Ti4Pd4Zn in I4/mmm was studied in r²SCAN, where its mean atomic volume equals 15.3 A^3/atom.